Task: estimate the DFT-r2SCAN result for orthorhombic aluminum chromium vanadium sulfide AlCrVS₄ in Imma.
Answer: calculated bandgap energy 0.10 eV

Task: estimate the r2SCAN+rVV10 result for orthorhombic calcium copper iron oxide Ca₂CuFeO₄ in Imma.
Answer: net magnetic moment μ 0.00 Bohr magnetons per atom